According to r2SCAN, Dion–Jacobson RbLaNb2O7 [Imma, #74] has a volume of 15.3 Å³/atom. According to PBEsol, LiAl3Ti2O9 [P-3] has an energy of formation of -2.99 eV/atom.